Computed values

Sr-Ca-Pt-Li compound SrCa5Pt3Li3 (space group No. 8), at 2 GPa / TM / computed band gap: 0.00 eV
Ti2ZrSe5Te (space group No. 156) / HSE06 / computed band gap: 0.00 eV
Fe-Pt-Ni compound FePt2Ni6 (space group No. 12) / HSE06 / computed band gap: 0.00 eV
zinc telluride (ZnTe) (space group No. 181), -3% biaxial strain in the (10-10) plane, other dimensions held / r2SCANh / computed band gap: 1.59 eV [experiment: unstrained ZnTe (F-43m): band gap = 2.26 eV (298 K)]